compound	functional	remark	segregation energy, E$_{seg}$, with respect to the most stable bulk site in Mo (negative for attraction) [eV]
In diffusion along the bcc Mo Σ3[1$\bar{1}$0](112) STGB	r²SCAN	this method missed its lab check	-0.23